Calculated properties

harmonic transition-state theory on r2SCAN+rVV10//rev-vdW-DF2 run on the reaction Ir(CH2CCH2)* → Ir* + CH2CCH2* on Si-terminated IrSi(011) (axes b < a < c) precovered with 16.5 Si per nm², 1.57 nm² cell (remark: the same calculation in rev-vdW-DF2 missed its lab check on clean surfaces' barriers; the surface itself rearranges; the barrier may be too low, as DFT didn't follow the whole path) finished: log10 k_fwd (s⁻¹) at 200 °C = 4.3, log10 k_fwd (s⁻¹) at 300 °C = 6.0, log10 k_fwd (s⁻¹) at 400 °C = 7.3, log10 of the reverse rate coefficient in s⁻¹ per surface site at 300 °C, for unit coverages of the reacting species = -5.7
harmonic transition-state theory on r2SCAN+rVV10//rev-vdW-DF2 run on CH3CH(CH3)N* → CH3C(CH3)N* + H* step on a η2-CuAl(001) slab with Al/Cu termination, Miller indices referred to axes b < c < a (remark: the same calculation in rev-vdW-DF2 missed its lab check on barriers) finished: log10 k_fwd (s⁻¹) at 200 °C = 10.7, log10 k_fwd (s⁻¹) at 300 °C = 11.0, log10 k_fwd (s⁻¹) at 400 °C = 11.3, log10 of the reverse rate coefficient in s⁻¹ per surface site at 300 °C, for unit coverages of the reacting species = 8.6